Calculated properties

r2SCAN run on La4MgAg3 in Pmmm, orthorhombic finished: calculated band gap = 0.00 eV
r2SCAN run on AgSn4(PO4)6 in P-1, triclinic finished: calculated band gap = 0.26 eV
r2SCAN+rVV10 run on RbNpH2Br8 in P-1 finished: calculated band gap = 0.91 eV
HSE06 run on C19H16FN3O in P-1, triclinic finished: calculated band gap = 3.39 eV
HSE06 run on Cs2Th(BO3)2 in R-3m, rhombohedral finished: calculated band gap = 5.80 eV
HSE06 run on CsYCo2Br8 in C2/m, monoclinic finished: calculated band gap = 3.76 eV
HSE06 run on LiCa2Zn2P3 in P63/mmc finished: calculated band gap = 1.60 eV
HSE06 run on KNa2BiBr6 in R3 finished: calculated band gap = 4.49 eV
r2SCAN+rVV10 run on Rb2LiEuI6 in Fm-3m, cubic finished: calculated band gap = 0.00 eV
HSE06 run on ScCoNiSn in F-43m, cubic finished: calculated band gap = 0.00 eV
HSE06 run on Ba4La2RuSbO12 in C2/m, monoclinic finished: calculated band gap = 2.84 eV
HSE06 run on CuInUTe3 in Cmcm, orthorhombic finished: calculated band gap = 0.60 eV